Computed values

Compound & Space group & Theory & Result \\
\hline
Y2RhGa2 & C2/m & r²SCAN & elastic constant (C44) 54.0 GPa; elastic constant (C55) 46.2 GPa; elastic constant (C66) 51.8 GPa; elastic constant (C15) -8.3 GPa; elastic constant (C25) 10.6 GPa; elastic constant (C35) -1.9 GPa \\
potassium silver neptunium sulfide KAgNpS3 & Cmcm & r²SCAN & electron effective mass 4.10 m_e \\
strontium iron iridium arsenide SrFeIrAs2 & I-4m2 & r²SCAN & mean Bader charge (Sr) 1.43 e; mean Bader charge (Fe) 0.63 e; mean Bader charge (Ir) -0.73 e; mean Bader charge (As) -0.67 e \\
zirconium tin selenide ZrSnSe3 & Pnma & r²SCAN+rVV10 & volume 27.1 Å³/atom \\